Simulation summary

Within r²SCAN, GaAuLaCa (F-43m, no. 216) is found to have a Re(ε) at 633 nm of -5.9 and an ε″(633 nm) of 22.

Cu4AgAu (F-43m) was studied in r²SCAN, where its Re(ε) at 633 nm equals -8.5 and its ε″(633 nm) equals 15.

Al4Au3NiLa2 (P-4m2, no. 115) was studied in r²SCAN, where its Re(ε) at 633 nm equals -2.6 and its ε″(633 nm) equals 13.

U2AsON (P3m1, no. 156) was studied in r²SCAN, where its Re(ε) at 633 nm equals 10 and its ε″(633 nm) equals 7.7.

SnNiP (P21/c, no. 14) was studied in r²SCAN, where its Re(ε) at 633 nm equals 9.8 and its ε″(633 nm) equals 33.

Within r2SCAN+rVV10, Bi3Pd2Ba2 (Cmcm, no. 63) is found to have a Re(ε) at 633 nm of 0.20 and an ε″(633 nm) of 14.

Zn4Au2Sc3 (C2/m, no. 12) was studied in r²SCAN, where its Re(ε) at 633 nm equals -5.4 and its ε″(633 nm) equals 14.

Within r²SCAN, Zn11NiY (C2/m, no. 12) is found to have a Re(ε) at 633 nm of -3.4 and an ε″(633 nm) of 21.